DFT results

Task: estimate the PBEsol result for Si diffusion along the coincidence interface of Cu(111) with Si-terminated 3C-SiC(111) (coincidence-site match of 13:9 surface cells, θ = 13.9°, SiC strain -1.4%, -1.4%) (remark: the same calculation in r2SCAN missed its lab check; an idealized interface).
Answer: substitutional silicon energy relative to the most stable silicon state there 0.00 eV, energy of the Si–vacancy complex on Cu sites above the most stable Si configuration there 1.10 eV and relative energy of the Si interstitial or interstitialcy, referenced to the most stable Si state there 2.15 eV

Task: estimate the r2SCAN result for Si diffusion along the coincidence interface of Ir(111) with Ti-terminated TiN(111) (matched at 16:13 surface cells, rotated by 13.9°, TiN strained by 0.8% and 0.8%) (remark: this method missed its lab check; an idealized interface).
Answer: substitutional silicon energy relative to the most stable silicon state there 0.00 eV